## O6Pa2Pb (I4/mmm, #139)
r²SCAN results
net magnetization: 0.00 μ_B/atom

## PtAl3 (Pnma)
r²SCAN results
net magnetization: 0.00 μ_B/atom

## LiAlSi2O6 (C2/c)
r²SCAN results
net magnetization: 0.00 μ_B/atom

## GeIrLi2 (F-43m, #216)
PBEsol results
net magnetization: 0.00 μ_B/atom

## Cu2Sb-type AlGeMn (P4/nmm, #129)
r²SCAN results
net magnetization: 0.80 μ_B/atom
observed: saturation moment per atom = 0.567 μB (Cu2Sb type)

## MoNbNi6 (P-6m2, #187)
r²SCAN results
net magnetization: 0.00 μ_B/atom

## Ba11Hf5S23 (P-1, #2)
r²SCAN+rVV10 results
net magnetization: 0.00 μ_B/atom

## P2Pd (C2/c, #15)
HSE06 results
net magnetization: 0.00 μ_B/atom